DFT results

According to DFT-PBE, a 2D form of TaWSe<sub>4</sub> has a lattice constant a of 3.405 angstrom, a cell parameter along the b axis of 5.903 angstrom, an average nearest-neighbor distance of 2.568 angstrom, a vertical distance between the top and bottom atoms of 3.393 angstrom, a minimum first-shell distance around Ta of 2.588 angstrom and a longest Ta–X distance (X = first-shell neighbor) of 2.613 angstrom. According to revPBE, Sc<sub>2</sub>YN<sub>3</sub> (space group I4/mmm, no. 139) (remark: doubtful: it includes the strain energy of another functional's geometry) has a ΔH<sub>f</sub> of -1.63 eV atom⁻¹. According to PBEsol+U, La<sub>2</sub>NiSnO<sub>6</sub> (space group P2<sub>1</sub>/c, no. 14) (AFM, alternating (001) planes) has a largest atomic spin magnetic moment of 1.790 μB. At the PET-OMat-S+D3(BJ) (machine-learned potential) level, KCuH<sub>3</sub> (space group I4/mcm, no. 140) (ε_[110] = -2.4%, uniaxial) shows a strain energy per atom of 0.359 meV per atom and a stress along the uniaxial loading direction (positive for tension) of -0.417 GPa. According to DFT-PBE, 3C-SiC (space group F-43m) has a bulk elastic modulus of 212 GPa. When it is measured, the bulk modulus is 224 GPa (β (cubic)). At the DFT (LDA) level, ZrTi<sub>3</sub>Si<sub>4</sub> (space group Pmmm, no. 47) shows a V/N of 14.6 Å3/atom. At the DFT-r2SCAN level, CaHgBi (space group F-43m, no. 216) shows a V/N of 31.5 Å3/atom. At the RPBE level, Ba3HfTi2O9 (space group Pmm2) (remark: doubtful: it includes the strain energy of another functional's geometry) shows a ΔH<sub>f</sub> of -2.94 eV atom⁻¹. According to DFT-PBE, Hg7S2Se5 (space group R3m) has a ΔH<sub>f</sub> of -0.17 eV atom⁻¹. According to DFT-PBE, PbGeTi<sub>2</sub>O<sub>6</sub> (space group I4mm, no. 107) has a V/N of 14.0 Å3/atom. At the DFT-PBEsol level, GaIn<sub>6</sub>P<sub>7</sub> (space group R3m, no. 160) (-2.4% biaxial strain parallel to (0001)) shows a lattice constant a of 4.016 angstrom, a c-axis lattice parameter of 71.63 angstrom, a ρ of 4.858 g/cm³, an average nearest-neighbor distance of 2.474 angstrom, a minimum first-shell distance around In of 2.498 angstrom and a longest In–X distance (X = first-shell neighbor) of 2.545 angstrom. At the DFT-PBEsol level, RbB<sub>3</sub>C<sub>5</sub> (space group Amm2, no. 38) shows a V/N of 14.9 Å3/atom. According to DFT-PBE, rutile GeO<sub>2</sub> (ε_[110] = -0.75%, uniaxial) has a lowest q = 0 optical phonon frequency ν<sub>opt</sub> (minus sign if imaginary) of 150.3 cm^-1. According to AM05, HfWSe5 (space group I4mm) has a V/N of 39.4 Å3/atom. According to revPBE+D3(BJ), Li<sub>3</sub>Zn (space group Fm-3m, no. 225) has a bulk elastic modulus of 30 GPa. According to DFT-PBEsol, YNi<sub>4</sub>B (space group P6/mmm, no. 191) (+1.2% biaxial strain parallel to (10-10)) has a mean density of states in a window of roughly ±0.4 eV centred on E<sub>F</sub> of 0.601 states/eV per atom, a strain energy per atom of 3.282 meV per atom and a ⟨σ<sub>∥</sub>⟩ (tension positive) of 3.855 GPa.